Simulation summary

Formula & System & Method & Remark & Result \\
\hline
bare W(110) & reaction Mo(MeCp)(CO)2(NO) → O* + C8H7MoNO2* (Mo(MeCp)(CO)2(NO) = dicarbonyl(methylcyclopentadienyl)(nitrosyl)molybdenum) at a full inhibitor layer of acetic acid (bound by AcOH → C2H3O2* + ½ H2; 7.4 per nm²), less one molecule per cell,, 1.48 nm² cell & optB88-vdW//r2SCAN+rVV10 & not checked against measurements & ΔE‡ relative to the separated reactants 1.05 eV; reaction barrier from the adsorbed state 1.67 eV \\
InGaZnO$_4$ with an amorphous structure & In atom (with a share of the trapped electrons; neighbours O at 2.17, 2.21, 2.25 and 2.27 Å; nearest metal Ga at 2.74 Å; 1.7 Å from the defect) at an O vacancy (charge 0; the missing O was bonded to 1 In, 1 Ga and 2 Zn; nearest metals In at 1.7 Å, Ga at 1.7 Å, Zn at 2.4 Å, Zn at 2.8 Å and In at 3.6 Å) & HSE06 ΔSCF on r2SCAN geometries & not checked against measurements; a learned potential made the glass & In 3d chemical shift in binding energy, referenced to the average of all In sites in the defect-free film -0.13 eV \\